r²SCAN predicts that a neutral Mo-on-Ti antisite in Ti2MoAu (P4/mmm) (32-atom cell, from the pure elements) has a formation energy of 1.01 eV.
HSE predicts that a neutral Co vacancy (site 2 of 2) in VCo4Al5 (P4/mmm) (40-atom cell, from the pure elements) (remark: doubtful: it includes the strain energy of another functional's geometry) has a formation energy of 1.19 eV.
GGA-PBEsol gives a neutral Ge-site vacancy (V_Ge) in LaAlGeO5 (C2/c, No. 15) (relative to the pure elements, supercell of 48 atoms) a formation energy of 7.09 eV.
DFT-LDA gives neutral F at an interstitial site (F_i) in K2Li2PbO4 (C2/m, No. 12) (relative to the pure elements, supercell of 27 atoms) (remark: doubtful: it includes the strain energy of another functional's geometry) a formation energy of -0.99 eV.